Hf3Ge2 (space group P4/mbm) was studied in r²SCAN, where its bulk modulus B equals 143 GPa. Within r²SCAN, Li2CeN2 (space group P-3m1) is found to have a bulk modulus B of 118 GPa. Within isotropic Eliashberg theory in r2SCAN, CuAl5 (space group P4/mmm) is found to have a superconducting Tc within the isotropic approximation to Eliashberg theory of 0.3 K. Within HSE06, C-type GaP₃O₉ is found to have a calculated electronic band gap of 7.29 eV. Sr2Ir2Ge (space group Immm) was studied in r²SCAN, where its average volume per atom equals 22.6 Å^3/atom. Within r²SCAN, orthorhombic GaSrP (space group Cmcm) is found to have a crystal density of 4.22 g/cm³, an energy above the convex hull of competing phases of 60 meV per atom, an E_coh of 3.57 eV per atom and a DOS at EF of 0.05 per eV per atom. Within r²SCAN, TmPdGa (space group Pnma) is found to have a modulus of rigidity of 29 GPa and a modulus of elasticity in tension of 80 GPa. orthorhombic SnHfO₄ (space group Cmmm) was studied in r²SCAN, where its static dielectric constant equals 16.4.